According to GGA-PBEsol, Si2CGe [P3m1] (under uniaxial strain of -1.2% in the [0001] direction) has a volume per atom of 15.0 Å^3/atom. According to PET-OMAD-S (machine-learned potential), GaSn2N [P63/mmc] has a frequency of the lowest Γ-point optical mode (negative values denote imaginary frequencies) of 23.46 cm^-1. According to PET-MAD-S 1.6 (machine-learned potential), CuBe2H6 [C222] has a frequency of the lowest Γ-point optical mode (negative values denote imaginary frequencies) of 155.2 cm^-1. At the GGA-PBE level, NiCoRuSi6 [P3m1] shows a N(E) within ~0.2 eV of EF of 0.352 states/eV per atom. According to GGA-PBEsol, SnSiGeO6 [P1] has a CBM effective mass of 0.46 mₑ. According to SevenNet-0 (machine-learned potential), W3Ti [Cmmm] has a volume per atom of 16.2 Å^3/atom. According to GGA-PBEsol, Hf2SrCaO6 [P4/mmm] (5 GPa) has a cell parameter a of 4.040 Å, a unit cell dimension c of 8.079 Å, a ρ of 7.312 g cm⁻³, an avg. NN distance rNN of 2.182 Å, a min. Hf–1NN distance of 2.004 Å and a longest center-to-vertex distance in the Hf coordination polyhedron of 2.035 Å. According to GGA-PBE, Ti [P6/mmm] (at 2 GPa) has an average band velocity magnitude at EF of 2.262 10⁵ m/s. At the r2SCAN+rVV10 level, CoPt3GeSi3 [Pm] shows a N(E) within ~0.2 eV of EF of 0.278 states/eV per atom. At the LDA level, PbSn2P2 [P-4m2] shows a calculated electronic band gap of 0.00 eV. At the GGA-PBEsol level, Mg8S5Se3 [P3m1] shows a ρ of 2.574 g cm⁻³, an avg. NN distance rNN of 2.472 Å, a cell parameter a of 4.077 Å, a unit cell dimension c of 26.51 Å and an avg. NN distance at the Mg site (4 neighbors) of 2.494 Å. According to LDA, Ni2GeSi [Pmc21] (+1.5% biaxial strain in the (001) plane) has a N(E) within ~0.2 eV of EF of 0.287 states/eV per atom, an E_strain of 4.296 meV per atom and an avg. in-plane stress (+ = tension) of 3.960 GPa. At the GGA-PBEsol level, Mn2RuPtSb2 [Pmn21] shows a N(E) within ~0.4 eV of EF of 0.679 states/eV per atom, a DOS spin polarization near EF of -4.35 % and a max. atomic spin moment ms of 3.264 μ_B. According to GGA-PBEsol, NaAgF2 [R-3m] (remark: without LO-TO splitting) has a maximum zone-center phonon frequency (no LO-TO splitting) of 318 cm^-1. According to PET-MAD-S 1.6+D3(BJ) (machine-learned potential), rhombohedral perovskite LaGaO3 has a frequency of the lowest Γ-point optical mode (negative values denote imaginary frequencies) of -36.31 cm^-1. At the LDA level, In3P2As [P3m1] ((0001)-plane biaxial strain: -1%) shows a cell parameter a of 4.112 Å, a unit cell dimension c of 20.62 Å, a ρ of 5.294 g cm⁻³, an avg. NN distance rNN of 2.531 Å, a min. In–1NN distance of 2.520 Å and a longest center-to-vertex distance in the In coordination polyhedron of 2.605 Å.